[HSE] oxygen vacancy near the a-ZrO2/a-Al2O3 interface, 0.6 Å into the amorphous ZrO2 from interface 1, total charge 0, reaction: the O vacancy + H2 → 2 H on its cations (remark: one path at one site in one model; the H2 is bound to the site; an end point may not be fully relaxed; not checked against measurements): final-state energy on the reaction path, measured from the unreacted neutral site and isolated H2 = -0.61 eV
[HISS] regular Si-O bond near the interface of SiO2 on relaxed Si0.25Ge0.75(001), 0.4 Å into the Si0.25Ge0.75 from interface 1, total charge 0, reaction: Si-O + H2 → Si-H + H-O (remark: one path at one site in one model; the products have a lower arrangement; not checked against measurements): final-state energy on the reaction path, measured from the unreacted neutral site and isolated H2 = 1.45 eV
[HSE] V_O near the HfO2/Si(001) interface, 6.5 Å into the amorphous HfO2 from interface 1, the upper (001) face of Si against HfO2, total charge 0, reaction: the O vacancy + H2 → 2 H on its cations (remark: one path at one site in one model; the H2 is bound to the site; not checked against measurements): final-state energy on the reaction path, measured from the unreacted neutral site and isolated H2 = -1.24 eV
[HSE06+D3(BJ)] unbroken Al-O bond near the interface between amorphous Al2O3 and SnO(001), 0.4 Å into the amorphous Al2O3 from interface 1, total charge 0, reaction: Al-O + H2 → Al-H + H-O (remark: one path at one site in one model; an end point may not be fully relaxed; may include a change elsewhere in the stack; the products have a lower arrangement; not checked against measurements): final-state energy on the reaction path, measured from the unreacted neutral site and isolated H2 = 0.76 eV